Calculated properties

* baddeleyite-type hafnium(IV) oxide, Cu incorporated on the Hf sublattice, net spin moment: 2 μB for charge +1, 1 μB for charge 0: HSE (remark: the same atoms are lower as another defect; the spin is unsure; the host also self-traps holes; from an extrapolated curve; such barriers missed their lab check, and real ones can be far lower) Marcus barrier for valence-band hole capture by the 0 charge state 0.09 eV
* diamond cubic Si (Fd-3m), Te on Si's site, net spin 0 μB at charge +2 and 1 μB at charge +1: DD-r2SCAN (remark: such barriers missed their lab check, and real ones can be far lower) Marcus activation energy for electron capture by the defect in charge state +2 1.70 eV